Simulation summary

Q: What does r2SCAN meta-GGA give for F(O)-In(Hf) in monoclinic hafnium oxide (P2_1/c) (charge state 0, at the O site coordinated by 3 Hf at 2.04–2.14 Å) (remark: such values missed their lab check, which had only other elements; the frozen core may make Hf's shifts 10 to 20% too large)?
A: The Hf 4f EB(defective) − EB(pristine) in the initial-state picture for an atom 2.6 Å from the defect centre is 0.15 eV, the Hf 4f EB(defective) − EB(pristine) in the initial-state picture for an atom 2.7 Å from the defect centre is 0.29 eV and the Hf 4f EB(defective) − EB(pristine) in the initial-state picture for an atom 4.0 Å from the defect centre is -0.10 eV.